According to harmonic transition-state theory on r2SCAN+rVV10//rev-vdW-DF2, the reaction CH3CH2OH* + F* → CH3CH2O* + HF* on Ru(0001) precovered with 11.8 F per nm² (in-plane cell area 1.02 nm²) (remark: the same calculation in rev-vdW-DF2 missed its lab check on clean surfaces' barriers) has a log₁₀(k1/s⁻¹), forward step, per site with θ = 1 for each adsorbed reactant, T = 200 °C of 1.6, a log₁₀(k1/s⁻¹), forward step, per site with θ = 1 for each adsorbed reactant, T = 300 °C of 3.7 and a log₁₀(k1/s⁻¹), forward step, per site with θ = 1 for each adsorbed reactant, T = 400 °C of 5.1.

According to PBEsol on r2SCAN+rVV10 geometries, a free-standing (010) film of 6 cation layers cut from polar orthorhombic (Pca21) ZrO2 (polar axis c, 2×1 cell, bare, doped with 1 La for Zr and 1 interstitial H per 54 Å² cell, dopants in the outermost cation layer) (remark: not checked against measurements) has an energy of solution of hexagonal La2O3 with uptake of H2O and formation of monoclinic ZrO2 of -1.868 eV per La and a ΔE_vac(doped) − ΔE_vac(undoped) with ΔE_vac taken as dopant-side face minus far face of -1.60 eV.